Computed values

At the r2SCAN level, near-interface oxygen vacancy in a-HfO₂/a-InGaZn₄O₇ (5.1 Å into the amorphous InGaZn4O7 from interface 2, at a site bonded to 2 Ga + 2 Zn) (remark: one site in one model; shallow levels aren't counted; the defect moves or rebonds away from this site; a lower structure may be missing) shows a charge state stable throughout the band gap of amorphous InGaZn₄O₇ of 2 e.
At the HISS level, an O vacancy near the interface of amorphous Al2O3 on amorphous InGaZn4O7 (5.2 Å into the amorphous Al2O3 from interface 1) (remark: one site in one model; shallow levels aren't counted; a nearby site is lower; a lower state of another sort isn't counted; includes a wider rearrangement of the stack; a lower structure may be missing) shows a charge state stable throughout the band gap of amorphous InGaZn₄O₇ of 2 e.